Simulation summary

With HSE06 ΔSCF on r2SCAN+rVV10 geometries, we obtain for a surface Zn atom (bonded to 5 O; 1.1 Å below the adsorbate-free surface's top heavy atom; one of 2 alike) beside intact adsorbed SiMe3(NMe2) on hydroxyl-terminated wurtzite ZnO(0001) with bridging OH at a surface density of 5.6 nm⁻² (coverage 0.92 per nm²) (remark: its lab check passed, but had no case like this; the slab has an unscreened polarization field; the slab's own field lowers the top's lines by roughly 0.2 eV against the substrate's; its calibration, in a metal, may not carry over; a bond of the surface opens) a Zn 2p3/2 core ionization energy (relative to the vacuum level of the surface with no adsorbate, calibrated using one experimental peak) of 1024.28 eV.